Calculated properties

Formula, Symmetry, System, Theory, Result
NaLiS2, P3m1, +1.5% biaxial strain in the (0001) plane, TASK, hole eff. mass (directional harmonic avg.) 1.553 m₀
orthorhombic Ta2WMoC4, "Amm2, No. 38", under biaxial strain of +1.5% in the (010) plane, r2SCAN+SOC, theoretical band gap E_g 0.00 eV